Simulation summary

Task: estimate the HSE06 result for the C$_\text{i}$-Si$_\text{C}$ associate in 4H-silicon carbide (4H polytype, charge +1, spin 1/2, on the quasi-cubic site of C, about Cs symmetry, nucleus: Si with 3 C at 1.85 to 1.87 Å and 1 Si at 2.18 Å, 2.93 Å from the atom with the most spin, mean of 2 alike) (remark: this charge is never the stable one; the isotropic part lacks core polarization).
Answer: principal ²⁹Si hyperfine value (smallest in size) -49.7 MHz, principal ²⁹Si hyperfine value (middle in size) -50.6 MHz and principal ²⁹Si hyperfine value (largest in size) -68.5 MHz

Task: estimate the HSE06 result for Bi on Si's site next to Pt on Si's site in diamond cubic Si (Fd-3m) (charge 0, spin 1/2, about Cs symmetry, nucleus: Si with 3 Si at 2.32 to 2.35 Å and 1 Pt at 2.33 Å, 2.33 Å from the atom with the most spin) (remark: the ground state is unsure; rough, as it's sensitive to the k-mesh; the isotropic part lacks core polarization).
Answer: principal ²⁹Si hyperfine value (smallest in size) 3.76 MHz, principal ²⁹Si hyperfine value (middle in size) 3.79 MHz and principal ²⁹Si hyperfine value (largest in size) -19.7 MHz

Task: estimate the HSE06 result for Ir$_\text{Si}$ in α-quartz silica (P3$_{2}$21, no. 154) (charge -1, spin 1, about C2 symmetry, nucleus: Si with 4 O at 1.60 to 1.62 Å, 3.03 Å from the atom with the most spin, mean of 2 alike) (remark: the isotropic part lacks core polarization).
Answer: principal ²⁹Si hyperfine value (smallest in size) 2.32 MHz, principal ²⁹Si hyperfine value (middle in size) 3.57 MHz and principal ²⁹Si hyperfine value (largest in size) 4.14 MHz

Q: What does HSE06 give for the Hf$_\text{Si}$-Al$_\text{Si}$ associate in β-silicon nitride (charge 0, spin 1/2, about Cs symmetry, nucleus: Si with 4 N at 1.73 to 1.75 Å, 3.26 Å from the atom with the most spin, mean of 2 alike) (remark: the isotropic part lacks core polarization)?
A: The principal ²⁹Si hyperfine value (smallest in size) is 3.49 MHz, the principal ²⁹Si hyperfine value (middle in size) is 4.88 MHz and the principal ²⁹Si hyperfine value (largest in size) is 5.04 MHz.

Task: estimate the HSE06 result for P on Ge's site next to interstitial O in zinc-blende SiGe (F-43m) (an ordered alloy, charge 0, spin 1/2, about Cs symmetry, nucleus: Si with 4 Ge at 2.40 to 2.41 Å, 5.98 Å from the atom with the most spin, mean of 2 alike) (remark: this charge is never the stable one; probably depends on the cell's size; sensitive to the k-mesh; the isotropic part lacks core polarization).
Answer: principal ²⁹Si hyperfine value (smallest in size) -27.2 MHz, principal ²⁹Si hyperfine value (middle in size) -28.6 MHz and principal ²⁹Si hyperfine value (largest in size) -31.4 MHz